formula & symmetry & case & method & result & experiment \\
\hline
BN & P-6m2 & started as P-6m2 & rev-vdW-DF2 & ρ 2.313 g/cm³; mean nearest-neighbor separation 1.450 Å; lattice parameter along the a axis 2.512 Å; unit-cell edge length c 6.519 Å; minimum pair distance r$_{min}$ around B sites 1.450 Å & a = 2.504, c = 6.661 Å (α, hexagonal); BN (cubic (cBN), F-43m): density 3.43 g/cm³ (293 K) \\
ordered Cs$_{0.75}$Na$_{0.25}$Cl & Pm-3m & - & DFT-PBEsol & ρ 3.078 g/cm³; mean nearest-neighbor separation 3.362 Å; lattice parameter along the a axis 6.724 Å; Na–neighbour distance averaged over the 6 closest atoms 3.362 Å; Cs–neighbour distance averaged over the 6 closest atoms 3.362 Å & - \\
LaRhGa3 & I4mm & - & DFT-PBEsol & ρ 7.770 g/cm³; mean nearest-neighbor separation 2.598 Å; lattice parameter along the a axis 4.293 Å; unit-cell edge length c 10.46 Å; average distance from the Ga site to its first coordination shell 2.552 Å & - \\
Ti3CN2 & P-3m1 & - & DFT-r2SCAN & ρ 5.242 g/cm³; mean nearest-neighbor separation 2.120 Å; lattice parameter along the a axis 3.016 Å; unit-cell edge length c 7.385 Å; mean Ti-site bond distance (CN = 6) 2.132 Å & - \\
rock-salt CsCl & Fm-3m & - & DFT-PBEsol & ρ 3.422 g/cm³; mean nearest-neighbor separation 3.444 Å; lattice parameter along the a axis 6.888 Å; mean Cl-site bond distance (CN = 6) 3.444 Å & density 3.23 g/cm³ (halite type, high-temperature phase), a = 7.034 Å (rock-salt) \\
CaPd2As2 & I4/mmm & - & DFT-r2SCAN & ρ 7.053 g/cm³; mean nearest-neighbor separation 2.650 Å; lattice parameter along the a axis 4.302 Å; unit-cell edge length c 10.24 Å; mean Ca-site bond distance (CN = 16) 3.313 Å & a = 4.299, c = 10.102 Å \\
ordered Hf$_{0.5}$Zr$_{0.5}$SiO$_{4}$ & I-4m2 & - & DFT-PBEsol & ρ 5.811 g/cm³; mean nearest-neighbor separation 1.713 Å; lattice parameter along the a axis 6.590 Å; unit-cell edge length c 5.973 Å; Hf–neighbour distance averaged over the 8 closest atoms 2.179 Å; Zr–neighbour distance averaged over the 8 closest atoms 2.194 Å & - \\
K2PdF4 & P4/mmm & - & DFT-r2SCAN & ρ 3.416 g/cm³; mean nearest-neighbor separation 2.195 Å; unit-cell edge length c 3.425 Å; average distance from the F site to its first coordination shell 1.972 Å & - \\